Computed values

Crystal	Space group	Case	Method	Remark	Result
amorphous Ga2O3	-	O atom (bonded to 3 Ga; 2.09 Å from the defect) at an O vacancy (charge 0; the missing O was bonded to 4 Ga; nearest metals Ga at 2.0 Å, Ga at 2.1 Å, Ga at 2.3 Å, Ga at 2.3 Å and Ga at 3.1 Å)	DFT (r2SCAN)	not checked against measurements; a learned potential made the glass; with the core hole its sign may differ	initial-state ΔBE(O 1s) vs. the O mean in the defect-free film 0.19 eV; ΔEB(O 1s, initial state) with respect to the same site in the defect-free cell 0.87 eV
NbI5* → NbI4* + I* step on NbSi2(10-12) with Si termination and 5.2 I per nm² preadsorbed	-	1.53 nm² cell	harmonic transition-state theory on rev-vdW-DF2	this method missed its lab check on clean surfaces' barriers; it may split as it lands; only an estimate, as no saddle converged; may be too fast, as any rise to the separated fragments isn't counted	log10 of the forward rate constant in s⁻¹ at 200 °C 11.6; log10 of the forward rate constant in s⁻¹ at 300 °C 11.7; log10 of the forward rate constant in s⁻¹ at 400 °C 11.9
the gas-phase ligand exchange Hf(N(CH3)2)4 + SiH2I2 → Hf(N(CH3)2)3I + SiH2IN(CH3)2	-	-	transition-state theory with Eckart tunneling on PW6B95-D3(BJ)//ωB97X-D3(BJ)	not checked against measurements; overstated, as the saddle lies below the reactants	log₁₀ of the rate coefficient in cm³ molecule⁻¹ s⁻¹ at 100 °C in the high-pressure limit -13.8; log₁₀ of the rate coefficient in cm³ molecule⁻¹ s⁻¹ at 200 °C in the high-pressure limit -14.5; log₁₀ of the rate coefficient in cm³ molecule⁻¹ s⁻¹ at 300 °C in the high-pressure limit -14.9; log₁₀ of the rate coefficient in cm³ molecule⁻¹ s⁻¹ at 400 °C in the high-pressure limit -15.2
gaseous Mn(CO)4	-	name: tetracarbonylmanganese	CCSD(T)//ωB97X-D3(BJ)	not checked against measurements; a ground state's spin is unsure	electron affinity at the fixed neutral geometry 1.56 eV; adiabatic electron affinity EA_ad 2.44 eV
amorphous ternary oxide containing indium and gallium in a mole ratio of 1 to 1	-	O atom (bonded to 2 In and 1 Ga; 3.19 Å from the defect) at an O vacancy (charge 0; the missing O was bonded to 3 In and 1 Ga; nearest metals In at 1.7 Å, In at 2.0 Å, In at 2.4 Å, Ga at 2.4 Å and Ga at 3.4 Å)	HSE06 on r2SCAN geometries	such values missed their lab check; a learned potential made the glass	nuclear quadrupole coupling constant C_Q of ¹⁷O 4.41 MHz
baddeleyite-type hafnium(IV) oxide	-	W_{Hf}-Mg_{Hf} complex, charge -2, spin 1, about C1 symmetry, nucleus: W with 7 O at 1.96 to 2.22 Å, part of the defect and with the most spin	DD-PBE0 on HSE06 geometries	transition-metal guests' couplings missed their lab check; much of the isotropic part may be the PAW potential's error; the PAW potential made test molecules' isotropic parts too large; the orbital term is left out, and may be large; the isotropic part lacks core polarization	isotropic hyperfine parameter a for ¹⁸³W -194 MHz
a-Al3O3N	-	reaction Al-N + NH3 → Al-NH2 + H-N of one molecule with one Al-N bond, at one 1.92 Å bond picked as typical, with the attacked Al bonded to 2 O and 2 N, and the leaving N to 4 Al at angles of 100°, 101° and 113° to the bond	transition-state theory on r2SCAN+rVV10	not checked against measurements; a learned potential made the glass; other bonds change too; may be several orders of magnitude too high; the search is unsure in glasses with a metal; rough, as the saddle's unstable mode wasn't resolved; includes a lasting rearrangement of the glass; no tunnelling or back reaction	log10(r/s⁻¹) for the per-bond rate r at 25 °C and an equilibrium gas pressure of 1 bar -54.1
aluminum-doped HfO2 in the polar Pca2_1 phase, Al on 12.5% of cation sites with compensating V_O on 3.12% of O sites	-	(001) film at 0% biaxial strain, one quasi-random Hf28Al4O62 cell, uniform polarization reversal through the tetragonal structure	DFT (r2SCAN)	not checked against measurements; a more distorted form of the stress-free polar phase is lower; the tetragonal structure is distorted	energy of the switched state relative to the initial state, with the dopant sites unchanged 10.0 meV per formula unit; c-axis spontaneous polarization, half the polarization change on switching 30.6 μC/cm2
dissociation of surface-bound SiI2OC(CH3)(CHC(CH3)(O)) into surface-bound acetylacetonate (acac) and SiI2 on Sc/Si-terminated ScSi(010) (axes c < a < b)	-	acac: acetylacetonate	optB88-vdW//rev-vdW-DF2	the same calculation in rev-vdW-DF2 missed its lab check; only an estimate, as no saddle converged; a reactant or product has no intact minimum; further bonds break past the saddle	reaction barrier measured from the adsorbed reactant 0.30 eV
bare InSb(110)	-	reaction Ga(C2H5)3(g) → Ga(C2H5)2* + C2H5* (dissociative adsorption; Ga(C2H5)2 goes to the Sb atom and C2H5 to the In atom) at two bonded surface atoms (bare In and bare Sb), 1.80 nm² cell	ωB97M-V//r2SCAN+rVV10	not checked against measurements	energy of adsorption before reaction, with negative values for bound states -0.97 eV; E_rxn (product vs. separated reactants) -1.13 eV
amorphous ternary oxide containing indium and gallium in a mole ratio of 2 to 1	-	Ga atom (neighbours O at 1.82, 1.86 and 1.88 Å; H at 1.61 Å; nearest metal Ga at 3.14 Å; 1.61 Å from the defect) at an O vacancy holding one H (charge +1; as H on metal; the missing O was bonded to 2 In and 1 Ga; nearest metals Ga at 1.9 Å, In at 2.3 Å, In at 2.6 Å, In at 3.2 Å and In at 3.4 Å)	DFT (r2SCAN)	not checked against measurements; a learned potential made the glass; without the cell's charged background, about 0.2 eV higher per unit of positive charge; with the core hole its sign may differ	initial-state ΔBE(Ga 1s) vs. the Ga mean in the defect-free film 0.48 eV; ΔEB(Ga 1s, initial state) with respect to the same site in the defect-free cell 0.51 eV
O adsorbed on free-standing single-layer SnO	-	-	rev-vdW-DF2	the adatom has sunk in, nearly as a split interstitial; such values missed their lab check	ε(2+/0) − Ev 0.02 eV; Ec − ε(2+/0) 3.03 eV; absolute (+2/0) transition level (vacuum level = 0) -5.57 eV
potassium metatantalate (KTaO3)	Pm-3m	cubic perovskite structure, in tension along [111], other stresses relaxed	DFT (r2SCAN)	run without spin, though a magnetic state lies lower at the highest stress; past the first instability in r2SCAN	[1-10] lateral strain at a longitudinal tensile strain of 30% -5.7 %; [1-10] lateral strain at a longitudinal tensile strain of 32.5% -5.9 %; [1-10] lateral strain at a longitudinal tensile strain of 35% -6.0 %; [1-10] lateral strain at a longitudinal tensile strain of 37.5% -6.2 %; [1-10] lateral strain at a longitudinal tensile strain of 40% -6.3 %; [1-10] lateral strain at a longitudinal tensile strain of 42.5% -6.3 %
rock salt ZnO with Se on 4.17% of the anion sites	-	stress-free, Zn48O46Se2 cell	DFT (r2SCAN)	the same calculation in r2SCAN+rVV10 missed its lab check	energy above the wurtzite phase 266.1 meV per formula unit
gaseous Zr(SiMe3)(OMe)2	-	name: dimethoxo(trimethylsilyl)zirconium	ωB97M-V//ωB97X-D3(BJ)	not checked against measurements	adiabatic ionization energy (AIE) including structural rearrangement of the cation 5.30 eV
SiO2 on the polar faces of GaN	-	Si atom (bonded to 2 O at 1.64 to 1.67 Å, 1 N at 1.79 Å and 1 Ga at 2.48 Å; 1.4 Å from the defect's centre; 1.1 Å into the amorphous SiO2 from the interface at the N face (000-1) of GaN) at an O vacancy (charge 0; 1.7 Å into the amorphous SiO2 from the interface at the N face (000-1) of GaN) in a stack	r2SCAN ΔSCF on HSE06 geometries	atoms' shifts narrowly missed their lab check; one small model of the interface; the frozen core made Si's shifts 12% too large in test molecules	defect-induced shift in the Si 2p binding energy of the same atom -0.28 eV
bare W(110)	-	C atom (bonded to H and 2 C, and to 3 W of the surface) of intact adsorbed Pt(MeCp)Me3, coverage 0.88 per nm²	PBEsol ΔSCF on r2SCAN+rVV10 geometries	its lab check passed, but had no case like this; partly dissociated, with a bond stretched by over 18%; at best metastable, as a reacted form is lower	binding energy of the C 1s photoemission line (zero at the Fermi level, calibrated using one measured line) 284.70 eV
H-passivated Si(100)-2×1 surface made up of H–Si–Si–H dimers	-	band of the skeletal bend at CH bonded to two C (the higher in wavenumber of 2 such; one mode per cell) at the reacting site after the step Si-H* + CoCp2 → Si-C5H5* + CoH(C5H5), 1.2 nm² cell	rev-vdW-DF2	the product may have lower forms	harm. freq. 807 cm-1
solution-phase reaction HF + Se(GeH3)(GeH2OH) → SeH(GeH3) + GeH2F(OH) (solvent: water)	-	undissociated molecules at 1 mol/L in pure water, no explicit solvent	DLPNO-CCSD(T)/CBS//B3LYP-D4 plus ωB97M-V/SMD solvation	checked against only a few measurements; the continuum hydrates HF too weakly	free energy of reaction ΔGr (T = 25 °C) -7.2 kJ/mol
O vacancy near the interface of HfO2/SiO2 on Si(001) (model 2)	-	2.6 Å into the amorphous SiO2 from interface 1, the upper (001) face of Si against SiO2, total charge 0, reaction: Si-Si + H2O → Si-OH + H-Si	r2SCAN+rVV10	one path at one site in one model; may include a change elsewhere in the stack; not checked against measurements	energy barrier from the initial state to the transition state 0.95 eV; reverse barrier 3.45 eV; ΔE = E_final − E_initial -2.51 eV
MoI4(ads) → MoI3(ads) + I(ads) on tetragonal MoSi2(112) (Si termination, Si precoverage 16.9 nm⁻²)	-	1.24 nm² cell	RPBE//rev-vdW-DF2	the layer has a lower arrangement that the search missed; the surface itself rearranges; counts from the reactant's rearranged layer	apparent activation energy relative to the gas-phase reactant -1.11 eV
pristine m-ZrO2(001)	-	ordered monolayer of the phosphonic acid C6H7O3P (R-PO(OH)2 → RPO3H* + H*, R = phenyl, H* on a surface anion), 2.48 molecules per nm², 2 per cell	rev-vdW-DF2	this kind of calculation missed its lab check; such tilts were far too large; protons moved, so the layer isn't quite the equation's product; includes a rearrangement of the surface	average angle between the molecular tails and the surface normal 22 degrees
reactant adduct in the vapor-phase ligand-exchange step WH3(O)Cl + BH3 → WH4(O) + BH2Cl	-	singlet	ωB97M-V//ωB97X-D3(BJ) (ωB97X-V for some structures)	not checked against measurements	ΔH_298 with respect to the isolated reactants -124.0 kJ/mol
cubic TaN(100) + 7.8 O/nm² (adsorbed on the bare surface)	-	removal of one surface atom as Ta(g), 0.77 nm² cell	RPBE//r2SCAN+rVV10	not checked against measurements; a rebuilt layer, which a real surface needn't reach; an upper bound; r2SCAN+rVV10's magnetism here may be an artefact; the starting surface has a lower form	ΔE_rem (minimum over sites found, any ligands supplied by the surface) 8.52 eV
antiferrodistortive strontium titanium trioxide	-	Os_{Ti} center, net spin 1 μB at charge +3 and 2 μB at charge +2	hybrid DFT (HSE06)	the carrier changes its orbital on the way; depends on the cell's size; may include a distortion of the host itself; from an extrapolated curve; such barriers missed their lab check, and real ones can be far lower	Eb,n (classical, CC diagram, q = +3 before capture) 0.61 eV; hole capture barrier Eb (classical, CCD, initial charge state q = +2) 0.02 eV
Sc,H-codoped monoclinic ZrO2 (P21/c) with Sc on 6.25% of cation sites and H on 3.12% of anion sites	-	stress-free, one quasi-random Zr30Sc2O62H2 cell	r2SCAN+rVV10	-	effective number of nearest neighbors of H 3.0; average bond distance of H to its bonded neighbors 2.147 Å
amorphous In-Ga-Zn-O (In:Ga:Zn = 1:2:1)	-	O atom (bonded to 1 In and 2 Ga; 2.91 Å from the defect) at an O vacancy (charge 0; the missing O was bonded to 2 Ga and 1 Zn; nearest metals Ga at 1.6 Å, Ga at 1.9 Å, Zn at 2.6 Å, Ga at 3.0 Å and Ga at 3.1 Å)	DFT (r2SCAN)	such values missed their lab check; a learned potential made the glass	nuclear quadrupole coupling constant C_Q of ¹⁷O 3.95 MHz; η (EFG) 0.82
the aqueous cleavage of the Ge-O bond of Ge(OH)-OGeOH (a cluster model of GeO) by HF	-	3 further explicit waters, etchant at 1 mol/L, associative path	ωB97M-V/C-PCM//B3LYP-D4	this method missed its lab check; the change with temperature is unreliable; rough, as its top isn't a saddle	log10 of the Eyring rate constant per bond (s⁻¹) at 80 °C and 1 M etchant 7.1
O vacancy near the monoclinic-ZrO2(001)/amorphous-SiO2 interface	-	0.5 Å into the monoclinic ZrO2 from interface 2, at a site bonded to 1 Si + 2 Zr, Fermi level at the VBM of monoclinic ZrO2, against O2 molecules	HISS	one site in one model; a nearby site is lower; a lower state of another sort isn't counted; not checked against measurements	defect formation energy in charge state +2 -3.29 eV
α-cristobalite SiO2 (101) with silanol number αOH = 4.9 nm⁻² (single silanols)	-	surface O atom (bonded to Si, and to Ru of the adsorbate; accepting an H bond from O; 0.5 Å below the adsorbate-free surface's top heavy atom) beside the adsorbed product of the step O-Ru(C5H5)* + O3 → O-Ru(C5H5O3)* (earlier: RuCp2 binds at O-H and loses Cp as CpH), coverage 0.61 per nm²	HSE06 ΔSCF on r2SCAN+rVV10 geometries	its lab check passed, but had no case like this; the product may have lower forms	O 1s BE (vs. E_vac of the adsorbate-free surface, one-point calibration to experiment) 536.08 eV; O 1s relative binding energy (substrate line set to zero) -1.87 eV
aqueous cleavage of the Si-O bond of Si(OH)3-OSO2OH (a cluster model of SiO2 in sulfuric acid) by H3PO4 with H3O⁺	-	3 further explicit waters, etchant at 1 mol/L, its parts already together, associative path	ωB97M-V/SMD//B3LYP-D4	this method missed its lab check	ΔE_elec of the product complex vs. separated reactants -91.5 kJ/mol
Ru-site P in amorphous Ru50Ta50	-	mean over sites	PBEsol on r2SCAN geometries	not checked against measurements; a learned potential made the glass; only 2 sites gave a value	substitutional formation energy referenced to bulk P and bulk Ru -1.30 eV